DFT results

KPuO2 in P63/mmc
functional: HSE06
theoretical bandgap: 1.5 eV

Zr$_5$Ru$_4$Pd in P4/mmm
functional: r²SCAN
imaginary part of the interband dielectric function at 3 eV: 18
imaginary part of the interband dielectric function at 5 eV: 14

NbV$_2$O$_7$ in Pa$\bar{3}$
functional: r2SCAN+U
B/G ratio: 2.54
compressional wave velocity: 6.55 km s⁻¹
transverse sound velocity: 3.33 km s⁻¹
Debye sound velocity v$_D$: 3.73 km s⁻¹
θ$_D$: 434 K
minimum lattice thermal conductivity κ$_{min}$: 1.1 W/mK

Li$_2$NpSn$_3$Se$_6$ in C2/m
functional: r2SCAN+rVV10
formation energy relative to the convex hull: 48 meV atom⁻¹
cohesive energy: 3.86 eV per atom
density ρ: 5.96 g/cm^3
SOC-corrected formation energy: -0.949 eV per atom

Ba$_8$InGe$_2$ in C2/m
functional: r²SCAN
elastic modulus c$_{44}$: 11.2 GPa
elastic modulus c$_{55}$: 7.3 GPa
elastic modulus c$_{66}$: 13.4 GPa
elastic modulus c$_{15}$: -2.1 GPa
elastic modulus c$_{25}$: -3.1 GPa
elastic modulus c$_{35}$: -0.1 GPa

CaAgScTe3 in C2/m
functional: r2SCAN+rVV10
electron effective mass for density of states calculations: 0.50 mₑ
300 K effective density of conduction-band states N$_C$: 9e+18 per cm³
energy of the next conduction band above the lowest one: 0.43 eV
hole mass: 0.34 mₑ
density of states effective mass of holes: 0.51 mₑ
hole effective density of states (Nv) at 300 K: 9.2e+18 per cm³

ScPt2Zn in Pmmn
functional: r²SCAN
imaginary part of the interband dielectric function at 3 eV: 12
imaginary part of the interband dielectric function at 5 eV: 9.6

MnCo$_3$Zn in Cmcm
functional: r²SCAN
plasma frequency: 4.77 eV
v$_F$,rms: 3.93 ×10⁵ m/s
ρ$_0$ × λ: 11.5 ×10⁻¹⁶ Ω m²
minimum plasma frequency: 4.42 eV
Drude plasma energy (maximum over directions): 5.17 eV
resistivity–mean free path product along the best axis: 9.56 ×10⁻¹⁶ Ω m²

Li$_2$CoCrS$_4$ in C2/m
functional: HSE06
theoretical E$_g$^dir: 2.01 eV

C$_{19}$H$_{16}$AuClN$_2$ in Cc
functional: r2SCAN+rVV10
splitting of the top two valence bands: 0.09 eV

Hf2CSb in R-3m
functional: r²SCAN
V/N: 18 Å3/atom

Sr2ScTaS6 in P21/c
functional: r²SCAN
electric field gradient V$_{zz}$ at Sr: -2.84 ×10²¹ V/m²
quadrupole asymmetry parameter for strontium: 0.28
magnitude of the Sr quadrupole coupling constant: 20.9 MHz
Sr NQR frequency ν$_{NQR}$ (highest line): 3.47 MHz
electric field gradient V$_{zz}$ at Sc: 0.77 ×10²¹ V/m²
quadrupole asymmetry parameter for scandium: 0.41